DFT-PBEsol run on K₂IrO₄ [C2/m] (remark: without LO-TO splitting) finished: top optical phonon = 754 cm⁻¹
hybrid DFT (HSE06) run on K2Mg2AsBi [P4mm], Cu substituting for Mg, 1 in 8 (remark: doubtful) finished: net spin moment of the cell = 0.000 μB, largest spin moment on one atom = 0.000 μB